First-principles data

Formula; Symmetry; Case; Functional; Density of states N(E) averaged over approximately E_F ± 0.4 eV [states/eV per atom]
WMo4N5; No. 187; carbon atom occupying a nitrogen lattice site (C_N) (site 3 of 3), site fraction 1/20; hybrid DFT (HSE06); 0.437